fluorinated monoclinic HfO2(001), with 7.6 bridging F per nm², F atom (bonded to C; F-C 1.37 Å; one of 3 alike) of intact adsorbed hexafluoroacetylacetone (enol), coverage 0.95 per nm² by r²SCAN ΔSCF on r²SCAN+rVV10 geometries (remark: its lab check passed, but had no case like this; one of several forms of this termination; the surface is metastable, as it has a lower form; at best metastable, as a reacted form is lower) → core-level F 1s binding energy (from the vacuum level of the adsorbate-free surface, calibrated to one measured line) 693.00 eV